DFT results

Within harmonic transition-state theory on rev-vdW-DF2, the surface reaction MoOCl4(ads) + Si(ads) → MoOCl3(ads) + SiCl(ads) on Mo(110) bearing 10.7 preadsorbed Si per nm² (simulation cell of 1.12 nm² in the surface plane) (remark: this method missed its lab check on clean surfaces' barriers; the surface itself rearranges; an adsorbed state may be short-lived; it may split as it lands; a ligand has nearly left the adsorbed molecule; only an estimate, as no saddle converged; may be too fast, as any rise to the separated fragments isn't counted) is found to have a log10 of the forward reaction rate per site in s⁻¹ at unit coverages and 200 °C of 2.7, a log10 of the forward reaction rate per site in s⁻¹ at unit coverages and 300 °C of 4.4 and a log10 of the forward reaction rate per site in s⁻¹ at unit coverages and 400 °C of 5.5.

the CHCHCHC* + O* → CCHCHC* + OH* step on the (0001) surface of Ru was studied in harmonic transition-state theory on rev-vdW-DF2 (remark: this method missed its lab check on barriers), where its log10 of the forward reaction rate per site in s⁻¹ at unit coverages and 200 °C equals -1.5, its log10 of the forward reaction rate per site in s⁻¹ at unit coverages and 300 °C equals 1.1, its log10 of the forward reaction rate per site in s⁻¹ at unit coverages and 400 °C equals 3.0 and its log10 of the reverse rate constant in s⁻¹ at 300 °C, per site at unit coverages equals 4.9.